{"formula": "Ge", "case": "F interstitial defect complexed with a substitutional C atom (F_{i}–C_{Ge}), at the measured lattice, charge -1, atom: Ge with 1 F at 2.11 Å, 1 C at 2.13 Å and 3 Ge at 2.51 to 2.55 Å, 2.1 Å from the defect", "xc": "r²SCAN", "Bader charge of Ge (ground state) [e]": 0.61, "change in the Bader charge of Ge (from the perfect crystal) [e]": 0.61}